First-principles data

Formula & System & Method & Remark & Result \\
\hline
non-crystalline ZnSnO$_{3}$ & reaction Zn-O + NH3 → Zn-NH2 + H-O of one molecule with one Zn-O bond, at one 1.92 Å bond picked for a low transition state, with the attacked Zn bonded to 4 O, and the leaving O to 2 Zn and 1 Sn at angles of 123° and 125° to the bond & transition-state theory on r2SCAN+rVV10 & not checked against measurements; a learned potential made the glass; other bonds change too; may be several orders of magnitude too high; the search is unsure in glasses with a metal; rough, as the saddle's unstable mode wasn't resolved; the attacked bond doesn't fully break; no tunnelling or back reaction & log₁₀ k$_{eff}$ (effective rate per bond in s⁻¹, equilibrium with 1 bar gas, 25 °C) -11.5 \\
wet-etch step in which H$_{3}$PO$_{4}$ in water breaks the Ge-O bond of the GeO$_{2}$ cluster model Ge(OH)$_{3}$-OGe(OH)$_{3}$ & 1 further explicit water, etchant at 1 mol/L, associative path & ωB97M-V/SMD//B3LYP-D4 & this method missed its lab check & relative electronic energy of the pre-reactive complex (separated reactants set to zero) -79.9 kJ/mol; electronic energy of the first saddle point (Ge–O bond making with H transfer) relative to the separated-reactant asymptote -52.9 kJ/mol; electronic energy of INT1 (adduct) relative to the isolated reactants -59.3 kJ/mol; electronic energy ΔE of the second TS (transfer of H) measured from the separated reactants -55.1 kJ/mol; E$_{el}$(INT2, adduct) − E$_{el}$(separated reactants) -68.5 kJ/mol; E$_{rel}$ of TS3 (2 H transfers, electronic energy, zero at isolated reactants) -30.9 kJ/mol \\